DFT results

Crystal, Space group, System, Theory, Remark, E_form [eV atom⁻¹], experimental value
Sc2LuAlO6, R3, -, PW91, doubtful: it includes the strain energy of another functional's geometry, -3.56, -
HfTi2Nb2N5 (hafnium titanium niobium nitride), R-3m, -, PET-MAD-S 1.6 (machine-learned potential), -, -1.64, -
Ge2 O6 Ti1 Zr1, Pmm2, -, SevenNet-0 (machine-learned potential), -, -2.23, -
Ta-Ru-Ir-Co compound TaRuIrCo, Pmmm, -, LAK, -, -0.32, -
TaNb2HfC3 (tantalum niobium hafnium carbide), R3m, -, BLYP, doubtful: it includes the strain energy of another functional's geometry, -0.67, -
ZnS (zinc sulfide), P63mc, "initially P63mc, polymorph 1", PET-OMAD-S (machine-learned potential), -, -0.83, ZnS (phase not stated): formation enthalpy -206 kJ/mol (298 K)
NaLaRu2O6 (sodium lanthanum ruthenium oxide), P4/mmm, -, LDA, doubtful: it includes the strain energy of another functional's geometry, -2.04, -
C3 Si2 W1, P3m1, -, PBE, -, 0.06, -